First-principles data

Compound, Symmetry, System, Theory, Magnetic moment [μB per atom]
Ir4CoCu4Al7, "Cmm2, No. 35", (100) plane strained biaxially by -2.25%, DFT-r2SCAN, 0.19